Simulation summary

Mg₂AuCu₃ (space group R3̄m), neutral Au-on-Cu antisite, under -0.75% of biaxial strain in the (0001) plane ({111} on the underlying cubic axes), 24-atom cell, from the pure elements
functional: PET-OMat-S (machine-learned potential)
formation energy E_f: -0.28 eV

B2 TiRu (space group Pm3̄m), neutral Ru vacancy defect, 32-atom cell, Ru-rich
functional: DFT (r2SCAN)
formation energy E_f: 2.99 eV